DFT results

HSE06 hybrid DFT run on Hf1 S2 Se2 W1 in R3m finished: theoretical band-gap energy = 0.00 eV
r²SCAN+rVV10 run on Hf2TaNbS4Se4 in C2/m finished: density of states within about 0.4 eV of the Fermi energy = 0.402 states/eV per atom
HSE06 hybrid DFT run on Ba3Sr in Cmmm (remark: without LO-TO splitting) finished: top zone-centre optical mode = 79 cm^-1
r2SCAN meta-GGA run on Ru3 Si4 W1 in R3 finished: theoretical band-gap energy = 0.00 eV
optB86b-vdW run on Cd1 O4 Rb2 Zr1 in I-4 (remark: doubtful: it includes the strain energy of another functional's geometry) finished: E_form = -2.23 eV per atom
DFT (PBEsol) run on C15b HfNi5 finished: lowest optical phonon frequency at Γ (imaginary shown as negative) = 115.6 cm^-1
DFT (PBEsol) run on RbBeP in P63/mmc finished: Debye temperature derived from elastic moduli = 388.4 K
HISS run on TlSe-type InGaTe2, +1% biaxial strain in the (110) plane finished: theoretical band-gap energy = 0.37 eV
DFT (PBEsol) run on Al1 N7 Sc6 in Immm finished: atomic volume = 10.8 A^3/atom
HSE06 hybrid DFT run on Au2 Ca1 Ga2 Sr1 in P-3m1 finished: bulk modulus = 57 GPa
HSE03 run on FeCr2S4 in C2/m, at 12 GPa finished: density of states within about 0.2 eV of the Fermi energy = 0.206 states/eV per atom
HSE06 hybrid DFT run on CaLaNi2As2 in P-3m1 finished: atomic volume = 19.8 A^3/atom